GGA-PBE predicts that Mn3Ni (Pm-3m, #221) (remark: doubtful: it includes the strain energy of another functional's geometry) has a heat of formation of 0.05 eV per atom.
GGA-PBE predicts that Pb5CdTe6 (C2/m, #12) has a wavenumber of the lowest-lying optical phonon at the Brillouin zone centre (negative if imaginary) of 28.81 1/cm.
optB88-vdW gives cubic Mg2Ge a cell volume per atom of 22.1 Å³ per atom.
GGA-PBE gives RuNbN2 (P4/mmm) (at 6 GPa) a lattice parameter along the a axis of 3.086 Å, a unit-cell parameter c of 4.292 Å, a density of 9.017 g cm⁻³, a mean distance to the closest neighbouring atom of 2.146 Å, a minimum distance from Ru to its nearest neighbors of 2.146 Å and a first-shell Ru bond distance (max.) of 2.182 Å.